DFT results

According to r²SCAN+rVV10, a Ga atom (in C2H6Ga; bonded to 2 C, and to Br of the surface) of reacted GaMe3 (split into C2H6BrGa (with Br from the slab, with no bond to the surface) and CH3 (on Si)) on Si(100)-(2×1) with the dangling bond of every dimer atom saturated by one Br (at a coverage of 0.85/nm²) (remark: other products may be lower) has a bond length Ga-C of 1.94 Å, a bond length Ga-Br (to the surface) of 2.33 Å and a height above the adsorbate-free surface's top heavy atom of 2.8 Å.

According to r²SCAN+rVV10, a Ga atom (in C2H5Ga; bonded to C, and to 4 O of the surface) of the adsorbed product of the step O-H* + O-GaEt2* → (O)2GaEt* + C2H6 (earlier: GaEt3 binds at O-H and loses Et as C2H6) on hydroxylated rutile SnO₂(110) with 4.7 terminal and 4.7 bridging OH per nm² (at a coverage of 0.78/nm²) (remark: the product may have lower forms) has a bond length Ga-C of 1.96 Å, a shortest bond length Ga-O (to the surface) of 2.04 Å, a longest bond length Ga-O (to the surface) of 2.17 Å and a height above the adsorbate-free surface's top heavy atom of 0.3 Å.